DFT results

Task: estimate the LDA result for C3Hf3N8 (#44).
Answer: density of states within about 0.4 eV of the Fermi energy 0.121 states/eV per atom

Q: What does MS2 give for simple cubic Sn (started as R-3m)?
A: The density of states within about 0.4 eV of the Fermi energy is 0.574 states/eV per atom.

Task: estimate the r2SCAN result for Ti6Ni16Ge7 (Fm-3m) (+3.6% biaxial strain in the (110) plane, other dimensions held).
Answer: density of states within about 0.4 eV of the Fermi energy 0.709 states/eV per atom

Task: estimate the PBE result for Ta3Nb4N7 (C2/m) (at 6 GPa).
Answer: density of states within about 0.4 eV of the Fermi energy 0.379 states/eV per atom

Q: What does LDA give for PdS2 (#205) (on the lattice of PdSe2)?
A: The density of states within about 0.4 eV of the Fermi energy is 0.590 states/eV per atom.

Q: What does r2SCAN give for Ru6LuYC4 (#191) (+2.25% biaxial strain in the (0001) plane)?
A: The density of states within about 0.4 eV of the Fermi energy is 0.422 states/eV per atom, the elastic strain energy is 19.99 meV per atom and the half-trace of the in-plane stress tensor (compression negative) is 11.13 GPa.

Task: estimate the AM05 result for Co7LiO8 (#166) (remark: doubtful).
Answer: density of states within about 0.4 eV of the Fermi energy 1.278 states/eV per atom and degree of spin polarisation around E_F -9.01 %

Q: What does PBE give for SnMn3O (#166) (on the lattice of Mn3SnC)?
A: The density of states within about 0.4 eV of the Fermi energy is 0.797 states/eV per atom and the maximum spin magnetic moment on a single atom is 2.276 μB.

Task: estimate the r2SCAN result for lacunar spinel AlMo4S8 (#216) (at 4.5 GPa).
Answer: density of states within about 0.4 eV of the Fermi energy 0.431 states/eV per atom, degree of spin polarisation around E_F -27.92 % and maximum spin magnetic moment on a single atom 0.222 μB

Q: What does r²SCAN+SOC give for Al4CuTi (#67)?
A: The density of states within about 0.4 eV of the Fermi energy is 0.548 states/eV per atom.

Task: estimate the r2SCAN result for CuRh2Se4 (Fd-3m) (at 15 GPa).
Answer: density of states within about 0.4 eV of the Fermi energy 0.398 states/eV per atom

Q: What does PBE give for FeMnGe2 (#191) (-0.5% biaxial strain in the (0001) plane)?
A: The density of states within about 0.4 eV of the Fermi energy is 0.822 states/eV per atom, the degree of spin polarisation around E_F is -14.16 % and the maximum spin magnetic moment on a single atom is 1.630 μB.

Q: What does r2SCAN give for ordered Hf0.5Ti0.5NbO4 (#6) (at 8 GPa)?
A: The density of states within about 0.4 eV of the Fermi energy is 0.418 states/eV per atom.

Q: What does PBE give for Ni4In7Sb (R3m) (+2.4% biaxial strain in the (0001) plane)?
A: The density of states within about 0.4 eV of the Fermi energy is 0.478 states/eV per atom, the elastic strain energy is 7.454 meV per atom and the half-trace of the in-plane stress tensor (compression negative) is 2.610 GPa.

Q: What does RPBE give for Co9Mg5P7 (#174)?
A: The density of states within about 0.4 eV of the Fermi energy is 0.637 states/eV per atom.

Q: What does r2SCAN give for B13N2 (#166) (at 4 GPa)?
A: The density of states within about 0.4 eV of the Fermi energy is 0.177 states/eV per atom.

Q: What does r2SCAN give for δ-MoN (#186) (-0.8% biaxial strain in the (0001) plane)?
A: The density of states within about 0.4 eV of the Fermi energy is 0.365 states/eV per atom, the elastic strain energy is 2.717 meV per atom and the half-trace of the in-plane stress tensor (compression negative) is -5.112 GPa.

Q: What does LDA give for VHfSe4 (#7) (+1.5% biaxial strain in the (001) plane, other dimensions held)?
A: The density of states within about 0.4 eV of the Fermi energy is 0.457 states/eV per atom, the degree of spin polarisation around E_F is 71.73 % and the maximum spin magnetic moment on a single atom is 1.419 μB.

Q: What does SCAN give for ordered WGe0.6Si1.4 (#42) (+0.75% biaxial strain in the (001) plane)?
A: The density of states within about 0.4 eV of the Fermi energy is 0.136 states/eV per atom.

Task: estimate the LDA result for ZrTa2CN2 (#8).
Answer: density of states within about 0.4 eV of the Fermi energy 0.418 states/eV per atom

Task: estimate the LAK result for NiCo3Si8 (#221).
Answer: density of states within about 0.4 eV of the Fermi energy 0.279 states/eV per atom

Q: What does revPBE give for InAg9Sb2 (#187)?
A: The density of states within about 0.4 eV of the Fermi energy is 0.324 states/eV per atom.

Task: estimate the PW91 result for Sn3Cu5Au4 (#156).
Answer: density of states within about 0.4 eV of the Fermi energy 0.248 states/eV per atom

Q: What does PBE give for orthorhombic NbSrO3 (+3.6% shear strain between [010] and [100])?
A: The density of states within about 0.4 eV of the Fermi energy is 0.271 states/eV per atom, the elastic strain energy is 3.584 meV per atom and the tangential stress is 2.394 GPa.

Task: estimate the r2SCAN result for ordered PtPdGe0.5Si0.5 (#8) (+2.4% uniaxial strain along [010]).
Answer: density of states within about 0.4 eV of the Fermi energy 0.336 states/eV per atom and axial stress under uniaxial loading (tensile positive) 2.234 GPa

Q: What does PBEsol+D3(BJ) give for Sn3CuAu2 (#8) (remark: doubtful)?
A: The density of states within about 0.4 eV of the Fermi energy is 0.382 states/eV per atom.

Q: What does r²SCAN+rVV10 give for SbBr4 (#65) (remark: doubtful)?
A: The density of states within about 0.4 eV of the Fermi energy is 0.206 states/eV per atom.

Q: What does PBEsol give for Sn2SiGe3 (#8)?
A: The density of states within about 0.4 eV of the Fermi energy is 0.127 states/eV per atom.

Q: What does r2SCAN give for ordered Al1.5Ga1.5N2As (#38) (at 5 GPa)?
A: The density of states within about 0.4 eV of the Fermi energy is 0.203 states/eV per atom.

Task: estimate the PBE+D3(BJ) result for Sn3VS4Se4 (#164) (-1% uniaxial strain along [1-100]).
Answer: density of states within about 0.4 eV of the Fermi energy 0.250 states/eV per atom, degree of spin polarisation around E_F 65.91 %, maximum spin magnetic moment on a single atom 1.264 μB, elastic strain energy 0.640 meV per atom and axial stress under uniaxial loading (tensile positive) -0.961 GPa

Task: estimate the WC result for MoZrSr3O7 (#107).
Answer: density of states within about 0.4 eV of the Fermi energy 0.250 states/eV per atom and degree of spin polarisation around E_F 6.84 %

Task: estimate the PBE result for VCoSi (Pnma) (-1% biaxial strain in the (001) plane).
Answer: density of states within about 0.4 eV of the Fermi energy 0.779 states/eV per atom, elastic strain energy 2.937 meV per atom and half-trace of the in-plane stress tensor (compression negative) -3.860 GPa